1. pristine Cu₂O (111) facet, N atom (in H8NSi3; bonded to 3 Si) of reacted trisilylamine (split into H8NSi3 (on Cu and O) and H (on Cu)), coverage 0.81 per nm²: r²SCAN+rVV10 (remark: another termination may be more stable; the surface is metastable, as it has a lower form; other products may be lower) shortest bond length N-Si 1.72 Å, longest bond length N-Si 1.76 Å, height above the adsorbate-free surface's top heavy atom 1.8 Å